Computed values

RuAg (Pm-3m, cubic); GGA-PBEsol; cell volume per atom: 15 Å³/atom
LaYIr2Al (C2); PBEsol+U; mean density of states in a window of roughly ±0.4 eV centred on E_F: 0.617 states/eV per atom
SrAu2In (R-3m); SevenNet-0 (machine-learned potential) (remark: without LO-TO splitting); maximum zone-center phonon frequency (no LO-TO splitting): 115 cm^-1
Na3NbSe4 (I-43m, cubic); PET-OMat-S (machine-learned potential); elastic constant C11: 30.53 GPa; elastic constant C12: 10.89 GPa; elastic constant C44: -8.84 GPa